{"formula": "amorphous oxide with a metal composition of In:Ga:Zn = 2:1:1", "case": "O atom (neighbours Zn at 1.91 Å (which has 4 O), In at 2.09 Å (5 O), In at 2.16 Å (6 O), Ga at 2.31 Å (4 O); 2.34 Å from the defect) at an O vacancy (charge 0; the missing O was bonded to 1 In, 1 Ga and 2 Zn; nearest metals In at 1.5 Å, Ga at 1.8 Å, Zn at 1.8 Å, Zn at 2.8 Å and Ga at 3.7 Å)", "xc": "r²SCAN", "remark": "such values missed their lab check; a learned potential made the glass", "¹⁷O quadrupolar coupling constant C_Q [MHz]": 2.05, "electric field gradient asymmetry parameter": 0.77}
{"formula": "amorphous oxide with a metal composition of In:Ga:Zn = 3:1:1", "case": "O atom (bonded to 2 In, 1 Ga and 1 Zn; 2.85 Å from the defect) (the lower in coupling of 2 such) at an O vacancy holding one H (charge -1; as H on metal; the missing O was bonded to 3 In; nearest metals In at 1.8 Å, In at 1.9 Å, In at 2.1 Å, Ga at 3.5 Å and In at 3.7 Å)", "xc": "HSE06 on r2SCAN geometries", "remark": "such values missed their lab check; a learned potential made the glass; it may ionize in a larger cell; metals trap two of the electrons, and in HSE06 such forms are almost never as stable as charge +1", "¹⁷O quadrupolar coupling constant C_Q [MHz]": -2.32}